First-principles data

clean Si(111)-2×2 with adatoms, band of the Si-Si stretch of SiH3 bonded to Si (mixed with the Si-Si stretch of SiH2 bonded to two Si; motion of the slab's own bonds; one mode per cell) at the reacting site after the step Si2H6(g) → Si2H5* + H* (at an adatom and the nearest rest atom (bare Si and bare Si)), in-plane cell area of 1.5 nm² by rev-vdW-DF2 (remark: the product may have lower forms) -> vibrational frequency in the harmonic approximation 388 cm⁻¹
SiO2(101) (α-cristobalite, 4.9 single silanols/nm²), band of the O-H stretch of OH bonded to Si (2 modes per cell) at the reacting site before the step O-H* + RuCp2 → O-Ru(C5H5)* + CpH, in-plane cell area of 1.6 nm² by r2SCAN+rVV10 (remark: such values missed their lab check in r2SCAN+rVV10) -> harmonic freq. (intensity-weighted avg.) 3773 cm⁻¹, anharmonic wavenumber estimated from a Morse potential 3582 cm⁻¹, harmonic frequency of the deuterated isotopologue (D replacing H) 2747 cm⁻¹
hydroxylated monoclinic HfO2(-111), with 2.3 terminal OH and 2.3 bridging OH per nm², band of the symmetric C-H stretch of CH3 bonded to C (one mode per cell) at the reacting site after the step O-H* + ZnEt2 → O-ZnEt* + C2H6, 1.3 nm² cell by r2SCAN+rVV10 (remark: such values missed their lab check in r2SCAN+rVV10; the product may have lower forms) -> vibrational frequency in the harmonic approximation 2974 cm⁻¹, anharmonic wavenumber estimated from a Morse potential 2841 cm⁻¹, harmonic frequency of the deuterated isotopologue (D replacing H) 2137 cm⁻¹
2H-WSe2, N–Ta complex (N_Se–Ta_W), 2H polytype, at the measured lattice, charge -1, Cs symmetry, local vibrational mode: the highest of 4 by RPBE -> vibrational frequency in the harmonic approximation 582 cm⁻¹